Task: estimate the r2SCAN result for Mg2Co (P6222, No. 180) (remark: doubtful: it includes the strain energy of another functional's geometry).
Answer: enthalpy of formation 0.08 eV atom⁻¹

Q: What does PBEsol give for ordered W0.5Mo0.5Ge0.5Si1.5 (Amm2, No. 38)?
A: The enthalpy of formation is -0.41 eV atom⁻¹.

Task: estimate the PBE result for TiNbN2 (P-6m2, No. 187) (remark: doubtful: it includes the strain energy of another functional's geometry).
Answer: enthalpy of formation -1.22 eV atom⁻¹

Task: estimate the PET-MAD-S 1.6 (machine-learned potential) result for a 2D form of TiPtSeS2Te.
Answer: enthalpy of formation -0.83 eV atom⁻¹

Q: What does SevenNet-0 (machine-learned potential) give for LaIn3 (Pm-3m)?
A: The enthalpy of formation is -0.50 eV atom⁻¹.
When it is measured, the formation enthalpy is -209 kJ/mol (AuCu3 type, 298 K, calorimetry).

Q: What does PET-OMAD-S (machine-learned potential) give for YScAl2Ga2N6 (Pmm2, No. 25)?
A: The enthalpy of formation is -1.05 eV atom⁻¹.

Task: estimate the PBEsol result for MnFeGaBi (Pmn21, No. 31).
Answer: enthalpy of formation 0.17 eV atom⁻¹

Task: estimate the PBE result for SrCaHfGeO6 (F-43m, No. 216).
Answer: enthalpy of formation -2.74 eV atom⁻¹

Q: What does PET-MAD-S 1.6 (machine-learned potential) give for ordered Hg0.5Zn0.5Te (R3m, No. 160)?
A: The enthalpy of formation is -0.38 eV atom⁻¹.

Q: What does SevenNet-0 (machine-learned potential) give for W2MoSi6 (Fmmm, No. 69)?
A: The enthalpy of formation is -0.47 eV atom⁻¹.

Q: What does r2SCAN give for Te2GeO6 (P21/c) (remark: doubtful: it includes the strain energy of another functional's geometry)?
A: The enthalpy of formation is -1.32 eV atom⁻¹.

Task: estimate the PBE result for GaVC2 (P63mc) (remark: doubtful).
Answer: enthalpy of formation 0.42 eV atom⁻¹

Q: What does r2SCAN+SOC give for ZnSiSb2 (R3m, No. 160) (remark: doubtful: it includes the strain energy of another functional's geometry)?
A: The enthalpy of formation is 0.06 eV atom⁻¹.

Q: What does LDA give for LiNbO3-type ZnSnO3 (R3c)?
A: The enthalpy of formation is -1.88 eV atom⁻¹.

Q: What does LDA give for ZrTiSi2 (Pmn21)?
A: The enthalpy of formation is -0.94 eV atom⁻¹.

Task: estimate the MS2 result for zinc-blende cadmium(II) telluride (F-43m, No. 216) (remark: doubtful: it includes the strain energy of another functional's geometry).
Answer: enthalpy of formation -0.39 eV atom⁻¹
Experimentally, it has a formation enthalpy of -92.5 kJ/mol, or -0.479 eV/atom (single crystal, 298 K).

Task: estimate the PET-OMat-S (machine-learned potential) result for Ta8Co3Ni (P422, No. 89).
Answer: enthalpy of formation -0.24 eV atom⁻¹

Task: estimate the rSCAN result for CaHgF4 (Cmmm, No. 65) (remark: doubtful: it includes the strain energy of another functional's geometry).
Answer: enthalpy of formation -2.89 eV atom⁻¹

Q: What does PBEsol give for ordered PbHf0.5Zr0.5O3 (P4/mmm, No. 123)?
A: The enthalpy of formation is -2.58 eV atom⁻¹.

Task: estimate the PBE+D3(BJ) result for In5GaTe3Se3 (Cm).
Answer: enthalpy of formation -0.37 eV atom⁻¹

Task: estimate the PET-MAD-S 1.6 (machine-learned potential) result for a sheet of Sc2Sb2SeS3Te2.
Answer: enthalpy of formation -0.99 eV atom⁻¹

Q: What does PBE give for SrZnNF (P4/nmm) (remark: doubtful: it includes the strain energy of another functional's geometry)?
A: The enthalpy of formation is -1.51 eV atom⁻¹.

Task: estimate the r2SCAN result for a sheet of β-GaSe (P63/mmc) (1 layer) (remark: doubtful: it includes the strain energy of another functional's geometry).
Answer: enthalpy of formation -0.69 eV atom⁻¹

Q: What does PET-OMat-S (machine-learned potential) give for rock-salt hafnium(IV) carbide?
A: The enthalpy of formation is -1.01 eV atom⁻¹.
Experiment gives it a formation enthalpy of -230.3 kJ/mol, or -1.193 eV/atom (B1, 298 K).

Task: estimate the PBEsol result for a sheet of Nb3SnSe2S6.
Answer: enthalpy of formation -0.78 eV atom⁻¹

Task: estimate the WC result for InGa2Al3P6 (P31m, No. 157) (remark: doubtful: it includes the strain energy of another functional's geometry).
Answer: enthalpy of formation -0.45 eV atom⁻¹

Task: estimate the LDA result for monoclinic gallium monotelluride (remark: doubtful: it includes the strain energy of another functional's geometry).
Answer: enthalpy of formation -0.29 eV atom⁻¹
Experimentally, it has a formation enthalpy of -78.8 kJ/mol, or -0.40835 eV/atom (298 K, calorimetry).

Task: estimate the PBEsol result for TiNb2Co4Al5 (Pm, No. 6).
Answer: enthalpy of formation -0.30 eV atom⁻¹

Q: What does r2SCAN give for MnNiAlSi (F-43m, No. 216) (remark: doubtful: it includes the strain energy of another functional's geometry)?
A: The enthalpy of formation is -0.31 eV atom⁻¹.

Task: estimate the PET-OMat-S (machine-learned potential) result for Hf3Ru3BiAsP (P-6).
Answer: enthalpy of formation -0.59 eV atom⁻¹

Task: estimate the PBE result for ordered Sc0.875In0.125N (C2/m, No. 12).
Answer: enthalpy of formation -1.60 eV atom⁻¹

Q: What does PBE give for W3Ge2Si4 (C2/m, No. 12) (remark: doubtful: it includes the strain energy of another functional's geometry)?
A: The enthalpy of formation is -0.11 eV atom⁻¹.